vdW-DF-C09 run on ordered In0.5Ga0.5Se, substitutional lead impurity at the indium site (PbIn) in a sheet, 1/9 substitution (remark: doubtful: it includes the strain energy of another functional's geometry) finished: ΔE_sub = 1.42 eV
DFT-PBE run on ordered Sc3Mg0.5Cd0.5C (space group #225), substitutional indium impurity at the magnesium site (InMg), 1/4 substitution (remark: doubtful: it includes the strain energy of another functional's geometry) finished: ΔE_sub = -1.87 eV
DFT-PBEsol run on GeSi3O8 (space group Cmmm), Al substituting for Si (site 2 of 2), 1 in 6 finished: ΔE_sub = 1.01 eV
SevenNet-l3i5 (machine-learned potential) run on InAl3As4 (space group I4/mmm), Cd substituting for Al (site 2 of 2), 1 in 12 finished: ΔE_sub = 0.00 eV
DFT-PBEsol run on ordered Hf0.5Zr0.5N (space group #123), substitutional oxygen impurity at the nitrogen site (ON) (next to 2 Hf and 4 Zr), +1% (001) epitaxial strain, dopant fraction 1/16 finished: ΔE_sub = -1.26 eV
PET-MAD-S 1.6+D3(BJ) (machine-learned potential) run on HfSnS4 (space group #10), substitutional lanthanum impurity at the hafnium site (LaHf), biaxially strained by +1.5% in (100) (hexagonal {0001}), doped at 1 in 4 finished: ΔE_sub = 0.84 eV
PET-OMat-S (machine-learned potential) run on CoCuAl3 (space group #156), substitutional platinum impurity at the copper site (PtCu), 1/6 substitution finished: ΔE_sub = -1.56 eV
MS2 run on SiGe (space group R-3m), P substituting for Ge (next to 4 Ge), 1 in 16 (remark: doubtful: it includes the strain energy of another functional's geometry) finished: ΔE_sub = 0.54 eV
SCAN run on TaNb2WRu2 (space group P4mm), Hf substituting for Ta, 1 in 4 (remark: doubtful: it includes the strain energy of another functional's geometry) finished: ΔE_sub = -0.50 eV
DFT-PBEsol run on Si3CSn2 (space group #156), substitutional cobalt impurity at the silicon site (CoSi) (next to 1 Si and 3 Sn), 1/12 substitution finished: ΔE_sub = 0.68 eV
DFT-PBEsol run on IrS2 (space group Pa-3), Nb substituting for Ir, 1 in 8 finished: ΔE_sub = -1.89 eV
PBE+D3(BJ) run on AuSbTe2 (space group #160), substitutional silver impurity at the gold site (AgAu), 1/7 substitution (remark: doubtful) finished: ΔE_sub = 0.36 eV
DFT (LDA) run on Tl3SbS3 (space group #160), substitutional tellurium impurity at the sulfur site (TeS), 1/12 substitution (remark: doubtful: it includes the strain energy of another functional's geometry) finished: ΔE_sub = 0.72 eV
DFT-PBEsol run on Zr3O (space group #182), substitutional vanadium impurity at the zirconium site, 1/18 substitution finished: ΔE_sub = 1.22 eV
DFT-PBE run on β-Si3N4 (space group P63/m), C substituting for N (site 1 of 2), 1 in 16 finished: ΔE_sub = 3.42 eV
DFT-PBEsol run on edgarbaileyite (Hg6Si2O7), substitutional germanium impurity at the silicon site (GeSi), 1/4 substitution finished: ΔE_sub = 3.45 eV
DFT (LDA) run on 2H-WSe2 (space group #194), substitutional antimony impurity at the tungsten site (SbW), 1/8 substitution (remark: doubtful: it includes the strain energy of another functional's geometry) finished: ΔE_sub = 4.68 eV
DFT-PBEsol run on Ni3TeO6 (space group #146), substitutional gallium impurity at the nickel site (GaNi) (site 3 of 3), 1/12 substitution finished: ΔE_sub = -1.81 eV
PET-MAD-S 1.6 (machine-learned potential) run on Ca2NiH4 (space group #65), substitutional lithium impurity at the calcium site (LiCa), 1/8 substitution finished: ΔE_sub = 0.64 eV
TPSS run on stishovite (SiO2) (space group #136), substitutional bismuth impurity at the silicon site (BiSi), 1/8 substitution (remark: doubtful: it includes the strain energy of another functional's geometry) finished: ΔE_sub = 9.81 eV
DFT-PBE run on LuScTa2O8 (space group #3), substitutional tungsten impurity at the tantalum site (WTa) (site 1 of 2), 1/4 substitution (remark: doubtful: it includes the strain energy of another functional's geometry) finished: ΔE_sub = 3.71 eV
MACE-MPA-0 (machine-learned potential) run on 2H-ZnS, substitutional cadmium impurity at the zinc site (CdZn), 1/18 substitution finished: ΔE_sub = 0.45 eV
PET-MAD-S 1.6 (machine-learned potential) run on TaMo3N4 (space group #187), substitutional niobium impurity at the tantalum site (NbTa), 1/4 substitution finished: ΔE_sub = -0.15 eV
SevenNet-0 (machine-learned potential) run on Al4P2AsSb (space group P-42m), Se substituting for P, 1 in 8 finished: ΔE_sub = -0.24 eV